Simulation summary

Calculations on Ir interstitial in a-Hf2Si2O5N2 (for q = -1, averaged over cells with only the lowest-energy site of each counted) with r2SCAN (remark: this method missed its lab check; a learned potential made the glass) yield a first-neighbour distance of the Ir atom of 2.03 Å.
With r2SCAN, we obtain for Ir interstitial in a-HfAl2O5 (for q = +1, averaged over cells with only the lowest-energy site of each counted) (remark: this method missed its lab check; a learned potential made the glass) a first-neighbour distance of the Ir atom of 2.04 Å.
Calculations on an additional Ir atom in BPSG containing three B and two P atoms for every 14 Si atoms (for q = -1, averaged over cells with only the lowest-energy site of each counted) with r2SCAN (remark: this method missed its lab check; the glass is a bond-switching model) yield a first-neighbour distance of the Ir atom of 2.00 Å.
Calculations on an interstitial Ir in 42% H a-SiC:H (for q = +1, averaged over cells with only the lowest-energy site of each counted) with r2SCAN (remark: this method missed its lab check; the glass is a bond-switching model) yield a first-neighbour distance of the Ir atom of 1.87 Å.
With r2SCAN, we obtain for an extra Ir atom in hydrogenated amorphous silicon carbonitride (SiCN:H) with 21% H (charge +3, mean over cells' lowest sites) (remark: this method missed its lab check; the glass is a bond-switching model; the guest binds to a flaw of the glass in some cells) a first-neighbour distance of the Ir atom of 1.60 Å.
With r2SCAN, we obtain for one additional Ir atom in normal-density a-SiO2 (bond-switching model) (for q = +3, averaged over cells with only the lowest-energy site of each counted) (remark: this method missed its lab check; the glass is a bond-switching model) a first-neighbour distance of the Ir atom of 2.00 Å.